Computed values

hexagonal Fe3In in P6_3/mmc, (10-10) slab, 9.3 Å film | DFT-r2SCAN | magnetic moment: 1.99 μB/atom
tetragonal NpOI in P4/nmm | rMS-RPBEl (remark: doubtful) | density of states within about 0.4 eV of the Fermi level: 1.615 states/eV per atom | spin polarisation near the Fermi level: 100 %
tetragonal SnSi2Ge3 in P-4m2, germanium-site bismuth (BiGe) (site 2 of 4), 1 in 12 | DFT-r2SCAN | lattice constant a: 4.104 Å | lattice constant c: 17.36 Å | mean distance from the doped site to its 4 nearest neighbours: 2.696 Å | change in volume per atom: 3.236 %
orthorhombic Ni6Cu5Al in Immm, copper-site cadmium (CdCu) (site 3 of 3), 1 in 15 | vdW-DF-cx | density of states within about 0.4 eV of the Fermi level: 1.049 states/eV per atom
hexagonal ScNi6P4 in P-6m2 | DFT-PBEsol | lattice constant a: 6.507 Å | lattice constant c: 3.486 Å
orthorhombic ZnTaNbN4 in Imma | DFT-PBEsol (remark: doubtful: the cell and its end members may not have kept one structure) | energy of mixing from ZnTa2N4 and ZnNb2N4 in the Fd-3m structure: 0.840 meV/atom
FePt2Ni in P4/mmm, Ir substituting for Ni, 1 in 8 | DFT-r2SCAN | density of states within about 0.4 eV of the Fermi level: 0.652 states/eV per atom | spin polarisation near the Fermi level: -47.09 % | net spin moment of the cell: 40.92 μB | largest spin moment on one atom: 3.498 μB
tetragonal La2PdO2 in I4/mmm, (100) slab, 3.9 Å film | HISS | theoretical smallest direct gap: 1.599 eV